Task: estimate the r²SCAN + Boltzmann transport with electron-phonon scattering result for NiSi2P3 (Imm2) (axes a < c < b) (remark: this method missed its lab check).
Answer: phonon-limited electrical resistivity along a at 295 K 24.5 μΩ cm, ρ_b(295 K), phonon-limited 43.6 μΩ cm, electron-phonon resistivity at 295 K along [001] 52.0 μΩ cm, phonon-limited ρ (295 K, from direction-averaged σ) 36.2 μΩ cm and electron mean free path λ at 295 K, from the ρλ product and the phonon-limited resistivity 11.6 nm

Q: What does RPBE + Boltzmann transport with electron-phonon scattering give for delta′-niobium nitride (remark: the same calculation in r2SCAN missed its lab check)?
A: The phonon-limited electrical resistivity along a at 295 K is 19.4 μΩ cm, the electron-phonon resistivity at 295 K along [001] is 15.4 μΩ cm, the phonon-limited ρ (295 K, from direction-averaged σ) is 17.9 μΩ cm and the electron mean free path λ at 295 K, from the ρλ product and the phonon-limited resistivity is 12.7 nm.

Task: estimate the r²SCAN+SOC + Boltzmann transport result for HfNi2Si2 (I4/mmm, No. 139) (remark: the same calculation in r2SCAN missed its lab check).
Answer: phonon-limited electrical resistivity along a at 295 K 15.5 μΩ cm, electron-phonon resistivity at 295 K along [001] 8.44 μΩ cm and directionally averaged electron-phonon resistivity at 295 K 12.1 μΩ cm

Q: What does PBEsol + Boltzmann transport with electron-phonon scattering give for PtHg2 (P4/mmm) (remark: the same calculation in r2SCAN missed its lab check; the lattice has imaginary phonons at 295 K in one or more functionals)?
A: The phonon-limited electrical resistivity along a at 295 K is 6.86 μΩ cm, the electron-phonon resistivity at 295 K along [001] is 12.4 μΩ cm, the phonon-limited ρ (295 K, from direction-averaged σ) is 8.07 μΩ cm and the electron mean free path λ at 295 K, from the ρλ product and the phonon-limited resistivity is 16.2 nm.

Task: estimate the RPBE + Boltzmann transport with electron-phonon scattering result for full-Heusler Ni2HfSn (Fm-3m, No. 225) (remark: the same calculation in r2SCAN missed its lab check).
Answer: phonon-limited electrical resistivity at 295 K 40.1 μΩ cm and electron mean free path λ at 295 K, from the ρλ product and the phonon-limited resistivity 3.40 nm

Task: estimate the PBEsol + Boltzmann transport with electron-phonon scattering result for L12 NbZn3 (remark: the same calculation in r2SCAN missed its lab check).
Answer: phonon-limited electrical resistivity at 295 K 10.6 μΩ cm and electron mean free path λ at 295 K, from the ρλ product and the phonon-limited resistivity 13.8 nm

Task: estimate the RPBE + Boltzmann transport with electron-phonon scattering result for BaPdAs (P-6m2, No. 187) (remark: the same calculation in r2SCAN missed its lab check; without dispersion, so weakly bound layers or chains may lie too far apart).
Answer: phonon-limited electrical resistivity along a at 295 K 24.9 μΩ cm, electron-phonon resistivity at 295 K along [001] 403 μΩ cm, phonon-limited ρ (295 K, from direction-averaged σ) 36.2 μΩ cm and electron mean free path λ at 295 K, from the ρλ product and the phonon-limited resistivity 4.30 nm

Q: What does r²SCAN+SOC + Boltzmann transport give for L11 PtCu (remark: the same calculation in r2SCAN missed its lab check)?
A: The phonon-limited electrical resistivity along a at 295 K is 3.52 μΩ cm, the electron-phonon resistivity at 295 K along [001] is 6.34 μΩ cm and the directionally averaged electron-phonon resistivity at 295 K is 4.14 μΩ cm.

Q: What does PBEsol + Boltzmann transport give for AuAl (P21/m, No. 11) (remark: the same calculation in r2SCAN missed its lab check)?
A: The ρ_xx at 295 K (phonon-limited, along a) is 15.7 μΩ cm, the ρ_yy at 295 K (phonon-limited, along b) is 12.9 μΩ cm, the intrinsic (phonon) electrical resistivity ρ_zz at 295 K is 7.19 μΩ cm, the phonon-limited resistivity at 295 K, xz component is 1.06 μΩ cm and the directionally averaged electron-phonon resistivity at 295 K is 10.6 μΩ cm.

Q: What does RPBE + Boltzmann transport give for LiPdIn2 (Fm-3m, No. 225) (remark: the same calculation in r2SCAN missed its lab check)?
A: The phonon-limited electrical resistivity at 295 K is 10.5 μΩ cm, the phonon-limited electrical resistivity at 373 K is 13.3 μΩ cm and the phonon-limited electrical resistivity at 673 K is 24.4 μΩ cm.

Task: estimate the PBEsol + Boltzmann transport with electron-phonon scattering result for strontium digallide (P6/mmm, No. 191) (remark: the same calculation in r2SCAN missed its lab check).
Answer: phonon-limited electrical resistivity along a at 295 K 24.4 μΩ cm, electron-phonon resistivity at 295 K along [001] 55.9 μΩ cm, phonon-limited ρ (295 K, from direction-averaged σ) 30.0 μΩ cm and electron mean free path λ at 295 K, from the ρλ product and the phonon-limited resistivity 6.45 nm

Task: estimate the RPBE + Boltzmann transport result for tungsten aluminum boride MAB phase (remark: the same calculation in r2SCAN missed its lab check).
Answer: phonon-limited electrical resistivity along a at 295 K 13.2 μΩ cm, ρ_b(295 K), phonon-limited 59.6 μΩ cm, electron-phonon resistivity at 295 K along [001] 22.3 μΩ cm and directionally averaged electron-phonon resistivity at 295 K 21.8 μΩ cm

Task: estimate the r²SCAN + Boltzmann transport result for LuRu (Pm-3m) (remark: this method missed its lab check).
Answer: phonon-limited electrical resistivity at 295 K 6.94 μΩ cm, phonon-limited electrical resistivity at 373 K 8.85 μΩ cm and phonon-limited electrical resistivity at 673 K 15.7 μΩ cm

Task: estimate the RPBE + Boltzmann transport result for hcp lead (P63/mmc, No. 194) (remark: the phonons aren't converged; the lattice has imaginary phonons at 295 K in one or more functionals; the mean free path is too short for Boltzmann transport to be reliable).
Answer: phonon-limited electrical resistivity along a at 295 K 25.2 μΩ cm, electron-phonon resistivity at 295 K along [001] 22.2 μΩ cm and directionally averaged electron-phonon resistivity at 295 K 24.1 μΩ cm

Q: What does r²SCAN + Boltzmann transport give for MgCuSn (F-43m) (remark: this method missed its lab check)?
A: The phonon-limited electrical resistivity at 295 K is 5.77 μΩ cm, the phonon-limited electrical resistivity at 373 K is 7.43 μΩ cm and the phonon-limited electrical resistivity at 673 K is 13.7 μΩ cm.

Task: estimate the RPBE + Boltzmann transport result for LiPtGa2 (Fm-3m) (remark: the same calculation in r2SCAN missed its lab check).
Answer: phonon-limited electrical resistivity at 295 K 11.0 μΩ cm, phonon-limited electrical resistivity at 373 K 14.1 μΩ cm and phonon-limited electrical resistivity at 673 K 26.0 μΩ cm

Q: What does RPBE + Boltzmann transport give for Ta2AlC MAX phase (remark: the same calculation in r2SCAN missed its lab check)?
A: The phonon-limited electrical resistivity along a at 295 K is 10.7 μΩ cm, the electron-phonon resistivity at 295 K along [001] is 52.4 μΩ cm and the directionally averaged electron-phonon resistivity at 295 K is 14.6 μΩ cm.

Task: estimate the r²SCAN + Boltzmann transport with electron-phonon scattering result for LaAu2 (P6/mmm) (remark: this method missed its lab check; the lattice has imaginary phonons at 295 K in one or more functionals; the phonons aren't converged).
Answer: phonon-limited electrical resistivity along a at 295 K 29.6 μΩ cm, electron-phonon resistivity at 295 K along [001] 40.3 μΩ cm, phonon-limited ρ (295 K, from direction-averaged σ) 32.5 μΩ cm and electron mean free path λ at 295 K, from the ρλ product and the phonon-limited resistivity 3.81 nm

Task: estimate the r²SCAN + Boltzmann transport result for D022-TiGa3 (I4/mmm) (remark: this method missed its lab check).
Answer: phonon-limited electrical resistivity along a at 295 K 11.4 μΩ cm, electron-phonon resistivity at 295 K along [001] 12.7 μΩ cm and directionally averaged electron-phonon resistivity at 295 K 11.8 μΩ cm

Q: What does r²SCAN + Boltzmann transport give for B20 RhSi (P213) (remark: this method missed its lab check)?
A: The phonon-limited electrical resistivity at 295 K is 64.2 μΩ cm, the phonon-limited electrical resistivity at 373 K is 78.5 μΩ cm and the phonon-limited electrical resistivity at 673 K is 112 μΩ cm.

Task: estimate the RPBE + Boltzmann transport result for Cu3Au-type PdCu3 (remark: the same calculation in r2SCAN missed its lab check).
Answer: phonon-limited electrical resistivity at 295 K 3.27 μΩ cm, phonon-limited electrical resistivity at 373 K 4.12 μΩ cm and phonon-limited electrical resistivity at 673 K 7.07 μΩ cm

Task: estimate the PBEsol + Boltzmann transport result for B2 ruthenium monosilicide (remark: the same calculation in r2SCAN missed its lab check).
Answer: phonon-limited electrical resistivity at 295 K 4.14 μΩ cm, phonon-limited electrical resistivity at 373 K 5.44 μΩ cm and phonon-limited electrical resistivity at 673 K 10.3 μΩ cm

Task: estimate the PBEsol + Boltzmann transport result for Ta3AlC2 (P63/mmc) (remark: the same calculation in r2SCAN missed its lab check).
Answer: phonon-limited electrical resistivity along a at 295 K 21.6 μΩ cm, electron-phonon resistivity at 295 K along [001] 31.8 μΩ cm and directionally averaged electron-phonon resistivity at 295 K 24.2 μΩ cm

Q: What does r²SCAN + Boltzmann transport with electron-phonon scattering give for Heusler ScPd2In (Fm-3m, No. 225) (remark: this method missed its lab check; the lattice has imaginary phonons at 295 K in one or more functionals)?
A: The phonon-limited electrical resistivity at 295 K is 17.4 μΩ cm and the electron mean free path λ at 295 K, from the ρλ product and the phonon-limited resistivity is 5.72 nm.